Computed values

cubic SrTl (111)/trigonal Ge2As2Te5 (0001) stack; r2SCAN+rVV10 (remark: this method failed a lab check: work of separation); work of separation: 1.48 J/m²
P63/mmc InSe(0001) on Cmc21 Al4CO4(110); r2SCAN+rVV10; work of separation: 0.24 J/m²; shortest distance across: 2.78 Å; interface dipole: -0.48 eV